Simulation summary

The band of the torsion of OH bonded to Si (mixed with the bend of OH bonded to Hf; one mode per cell) at the reacting site after the step O-Hf(C5H5)(OH)2* + H2O → O-Hf(OH)3* + CpH (earlier: HfCp(NMe2)3 binds at O-H and loses NMe2 as HNMe2, then H2O replaces the grafted group's NMe2 with OH, releasing HNMe2 (twice)) on α-cristobalite SiO2(101) with 4.9 single silanols per nm² (1.6 nm² cell) was studied in r²SCAN+rVV10 (remark: not checked against measurements; the product may have lower forms), where its I_IR per cell (E ⊥ surface) equals 3.6 km/mol.